Simulation summary

When AlTaO<sub>4</sub> (P2<sub>1</sub>/c) is calculated with r2SCAN meta-GGA, the electric field gradient V<sub>zz</sub> at Al is 0.39 ×10²¹ V/m², the EFG asymmetry (Al) is 0.97, the absolute value of eQV_zz/h at the aluminum nucleus is 1.40 MHz, the highest Al NQR frequency is 0.371 MHz, the electric field gradient V<sub>zz</sub> at Ta is -27.9 ×10²¹ V/m² and the EFG asymmetry (Ta) is 0.29.
We ran r2SCAN meta-GGA on Y2RhCu2 (C2/m) and found that its reflectivity (450 nm) is 52 %, its reflectivity (550 nm) is 53 %, its reflectivity (633 nm) is 55 % and its reflectivity (650 nm) is 56 %.